{"compound": "methylated amorphous SiO2 (a model of SiOCH), with 2.8 Si-CH3 and 1.4 OH per nm²", "system": "reaction Ru(dmbd)(CO)3 → Ru(dmbd)(CO)2* + CO (Ru(dmbd)(CO)3 = tricarbonyl(2,3-dimethylbutadiene)ruthenium) at a full inhibitor layer of (dimethylamino)trimethylsilane (bound by SiMe3(NMe2) + H* → SiC3H9* + C2H7N; 0.7 per nm²), 1.45 nm² cell, gas at 10 Pa", "method": "transition-state theory on rev-vdW-DF2//r2SCAN+rVV10", "remark": "not checked against measurements; from a constrained structure, not a true saddle; one patch of a glass that a learned potential made; the slab may have a lower form; with estimated vibrations", "Arrhenius activation energy of the surface reaction starting from the adsorbed state at 250 °C [eV]": 1.87, "log10 of the first-order rate constant for reaction of the adsorbed species, in s⁻¹, at 250 °C": -5.0, "log10 of the reaction probability at 250 °C": -20.0}